DFT results

the reaction Ru(hfac)2* → Ru(hfac)* + hfac* on Ru(0001) (hfac: hexafluoroacetylacetonate) was studied in rev-vdW-DF2, where its Ru-O bond length in the transition state (breaking bond) equals 2.52 Å, its imaginary frequency of the transition state (magnitude, rigid slab) equals 39 cm-1, its total net Bader charge of the adsorbed species in the TS geometry equals -2.03 e and its zero-point energy correction to the forward activation energy equals -0.06 eV.